Computed values

We ran r2SCAN+SOC on the Ca-Ag compound Ca3Ag2 in P-3m1 and found that its formation energy per atom is -0.19 eV per atom. We ran SevenNet-0 (machine-learned potential) on the Sc-Zn-Al compound Sc2ZnAl in Pmma and found that its formation energy per atom is -0.45 eV per atom. We ran AM05 on Au2AlBSe4 in I-4 and found that its formation energy per atom is -0.14 eV per atom. We ran r2SCAN meta-GGA on the Ta-Ni compound TaNi2 in Fd-3m and found that its formation energy per atom is -0.22 eV per atom. We ran DFT-LDA on H2InF5 in P1 (remark: doubtful: it includes the strain energy of another functional's geometry) and found that its formation energy per atom is -2.21 eV per atom. When Cd2Hg4Se5S in Cm is calculated with AM05, the formation energy per atom is -0.41 eV per atom. We ran RPA@r2SCAN on lithium zinc silicide (Li2ZnSi) in F-43m and found that its formation energy per atom is -0.27 eV per atom. When the La-Hf-Au-Ga compound LaHfAu2Ga2 in P-6m2 is calculated with SCAN+rVV10, the formation energy per atom is -0.90 eV per atom.